Formula; Symmetry; Theory; Atomic volume [Å³/atom]
WAlB MAB phase; -; DFT (r2SCAN); 11.5
Zr2(CN2)N2; P63/mmc; DFT (r2SCAN); 12.6